1. Ir2YLaP2O2 (P4mm), substitutional sulfur on the phosphorus site (site 1 of 2), substituted fraction x = 1/8: r2SCAN substitution energy E_sub 0.81 eV